First-principles data

[rVV10] Ba2Se3 (P-1, no. 2) (remark: doubtful: it includes the strain energy of another functional's geometry): formation energy from the elements = -1.62 eV/atom
[GGA-PBEsol] IrNbW2 (P4_2/mmc, no. 131) (remark: without LO-TO splitting): ω_max(Γ) = 336 cm-1
[PBEsol+DMFT] Pd2AgSn (P4/mmm), on the lattice of Au2AgSn: highest long-lived on-site d-electron moment in the paramagnetic (PM) phase = 0.014 Bohr magnetons, largest instantaneous d-shell magnetic moment = 0.635 Bohr magnetons, quasiparticle mass enhancement = 1.017
[GGA-PBEsol] Sn2Si3Ge5 (R3m, no. 160): lowest optical phonon frequency at Γ (imaginary shown as negative) = 36.28 cm-1
[PET-MAD-S 1.6 (machine-learned potential)] GeSiO4 (Cmmm, no. 65): isotropic average of the lattice thermal conductivity tensor at 300 K = 49.98 W m-1 K-1, average κ_L at 300 K (isotopically pure) = 52.37 W m-1 K-1
[r²SCAN] TaNi3Al2 (P4/mmm), on the lattice of TaIr3Al2: average nearest-neighbor distance = 2.619 angstrom, mean first-shell distance at the Ni site = 2.781 angstrom
[HSE06+D3(BJ)] TiSnPtSe6 (P3m1), +2.4% biaxial strain in the (0001) plane: calculated band gap = 0.00 eV
[PET-OMat-S (machine-learned potential)] MoLiRb2F6 (Fm-3m, no. 225) (remark: without LO-TO splitting): ω_max(Γ) = 488 cm-1
[GGA-PBEsol] BiLi2Cs (Pmmn, no. 59): cell volume per atom = 32.4 A^3/atom
[HSE] CrSr2O2Cl2 (I4/mmm, no. 139), fixed Sr2CoO2Cl2 cell: calculated band gap = 3.48 eV
[rev-vdW-DF2] BaHfBi2 (R-3m): formation energy from the elements = -0.51 eV/atom
[HSE] Ru5TiSi4 (P4/mmm, no. 123) (remark: without LO-TO splitting): ω_max(Γ) = 484 cm-1
[MACE-MPA-0 (machine-learned potential)] Zn3MgSe4 (Pm, no. 6) (remark: without LO-TO splitting): ω_max(Γ) = 274 cm-1
[SCAN+rVV10] digallium trisulfide (I4_1md, no. 109): calculated band gap = 3.04 eV [experiment: Ga2S3 (Cc): band gap 3.2 eV]
[GGA-PBEsol] Y3MgC (Pm-3m, no. 221): bulk modulus = 69 GPa
[LDA] ScMgNO (P4/mmm, no. 123): cell volume per atom = 10.1 A^3/atom
[PET-MAD-S 1.6+D3(BJ) (machine-learned potential)] Zn4PbSe2Te3 (R3m, no. 160): formation energy from the elements = -0.56 eV/atom
[LDA] NaAlS2 (P-3m1) (remark: doubtful): m_h* (harmonic average over directions) = 0.745 m0
[HSEsol+SOC] SnPd2Au (P3m1, no. 156), fixed AuAg2Sn cell: calculated band gap = 0.00 eV
[GGA-PBEsol] TiV2Si2 (P4/mbm) (remark: without LO-TO splitting): ω_max(Γ) = 509 cm-1
[HSE] Mg2In (P-62m), on the lattice of Mg2Ge: density of states within about 0.2 eV of the Fermi energy = 0.402 states/eV per atom
[PBEsol+DMFT] Pd5In (R32): highest long-lived on-site d-electron moment in the paramagnetic (PM) phase = 0.037 Bohr magnetons, largest instantaneous d-shell magnetic moment = 0.688 Bohr magnetons, quasiparticle mass enhancement = 1.091
[r²SCAN] CuAgLaY (F-43m, no. 216): formation energy from the elements = -0.20 eV/atom
[HSE] InAgRb2F6 (Fm-3m, no. 225): D_calc = 4.604 g/cc, average nearest-neighbor distance = 2.334 angstrom, a = 9.014 angstrom, average distance from the Ag site to its 6 nearest neighbors = 2.432 angstrom [experiment: a = 8.897 Å (cubic elpasolite)]